Within MACE-MPA-0 (machine-learned potential), the neutral Ru_i defect in CoRuTa2Si2 (R-3m) (24-site supercell, all Δμ = 0 relative to the elemental phases) is found to have a formation energy of -1.24 eV.

Within r²SCAN+rVV10, Ir7Ga (Fm-3m) is found to have a N(E) within ~0.4 eV of E_F of 0.783 states/eV per atom.

Within r²SCAN+rVV10, HfTiNi2Si2 (Amm2) is found to have a calculated VBM–CBM gap of 0.00 eV.

A (010) film of Fe2P2O7 (about 12 Å thick, with Cr for the outermost Fe) was studied in GGA-PBEsol, where its largest on-site spin moment equals 3.429 μ_B.

Within r²SCAN+rVV10, NiSrTeO6 (P312) is found to have a ΔE_f of -1.71 eV/atom.

Within PET-MAD-S 1.6 (machine-learned potential), Cd2GeSe4 (101) (I-42m) (21.0 Å thick layer) is found to have a specific surface energy of 0.28 J/m2.

Within GGA-PBEsol, the H_O defect (site 2 of 2) in a sheet of MoO2Cl2 (1/8 substitution) (remark: doubtful) is found to have a work function φ of 6.00 eV.

Within vdW-DF-C09, the neutral V_Rh defect in Rh2CrSe4 (P-1) (28 atoms per supercell) is found to have a N(E) within ~0.4 eV of E_F of 0.421 states/eV per atom, a spin polarisation near the Fermi level of 2.78 %, a total magnetization of the cell of 0.253 μ_B and a largest on-site spin moment of 3.023 μ_B.

Within GGA-PBEsol, Cr2ReO6 (P4_2/mnm) is found to have a magnetic moment per atom of 0.78 μ_B/atom.

ordered MgSe0.25Te0.75 (11-20) (R3m) (11.2 Å thick layer) was studied in GGA-PBEsol, where its specific surface energy equals 0.37 J/m2.

Within HSE, a slab cut parallel to the (110) plane of Ga2NP (slab thickness of about 9 Å, indexed in the ordered cell, P atoms nearest the surface replaced with As) is found to have an E_vac − E_VBM of 5.80 eV.

The Ru_Pt defect in L12 PtFe3 (Pm-3m) (1/8 substitution) was studied in HSE (remark: doubtful: the cells may be in different spin or electronic states, so their differences needn't come from the stated change), where its N(E) within ~0.4 eV of E_F equals 0.392 states/eV per atom, its spin polarisation near the Fermi level equals -58.83 %, its total magnetization of the cell equals 78.75 μ_B and its largest on-site spin moment equals 3.305 μ_B.

Within r²SCAN, the W_Hf defect in cotunnite HfO2 (1/8 substitution) is found to have a lattice parameter along the a axis of 5.526 Å, a unit-cell edge length b of 3.316 Å, a unit-cell edge length c of 6.526 Å, an average nearest-neighbor distance at the 9-coordinate dopant site of 2.314 Å and a ΔV/V (per-atom volumes) of 0.567 %.

Within GGA-PBEsol, IrO2 (100) (P4_2/mnm) (6.7 Å thick layer) is found to have a specific surface energy of 2.23 J/m2.

The (10-10) surface of Mn3Ni (P63/mmc) (4.3 Å film) was studied in r²SCAN, where its work function φ equals 4.94 eV.

Co3Fe4 (0001) (R-3m) (11.3 Å thick layer) was studied in HSE, where its N(E) within ~0.2 eV of E_F equals 0.207 states/eV per atom, its spin polarisation near the Fermi level equals 33.56 % and its largest on-site spin moment equals 3.428 μ_B.

The (100) surface of LaCoN3 (P-1) (12.1 Å film) was studied in r²SCAN, where its calculated VBM–CBM gap equals 0.59 eV.

AlZnNO (Pca2_1) was studied in HSE, where its calculated smallest direct gap equals 3.640 eV.

The Sb_Hf defect in Zn3Hf3N (Fd-3m) (1/12 substitution) was studied in r²SCAN, where its substitution energy equals 2.88 eV.

Within LDA, AuYSi (11-20) (P-6m2) (8.5 Å thick layer) (remark: doubtful: it includes the strain energy of another functional's geometry) is found to have a specific surface energy of 1.64 J/m2.

The neutral Cu_i defect in HgNa3F6 (R3) (30-site supercell, all Δμ = 0 relative to the elemental phases) was studied in GGA-PBEsol, where its formation energy equals -3.86 eV.

Sc4CSe2S (Cmmm) was studied in GGA-PBEsol, where its ΔE_f equals -1.51 eV/atom.

Within r²SCAN+rVV10, PtPdMnO6 (P312) is found to have an atomic volume of 11.1 A^3/atom.

Pb substituting for Ga in In5GaSe3S3 (P3m1) (1 in 4) was studied in LDA (remark: doubtful), where its total magnetization of the cell equals 0.233 μ_B and its largest on-site spin moment equals 0.033 μ_B.